Simulation summary

formula	symmetry	system	theory	remark	net magnetic moment μ [μ_B/atom]
intermetallic Co3Fe	P6_3/mmc	-	PBEsol	-	1.78
intermetallic Cr2NiAu	P4/mmm	+2.4% strain along [110], no Poisson relaxation	r²SCAN	-	0.00
AgMn4C2As	P-6m2	-	BEEF-vdW	-	1.06
intermetallic Fe4PtPd	F-43m	-	r2SCAN+rVV10	-	1.99
Mn3Cu	Pmmn	-1.5% uniaxial strain along [001]	r²SCAN	doubtful	0.76
chromium selenide (Cr3Se4)	P-1	-	HISS	-	0.00
YCr2AlO6	R3	-	r²SCAN	-	0.60
Fe4Ir2GaSi	P-4m2	-	HSE06	-	1.61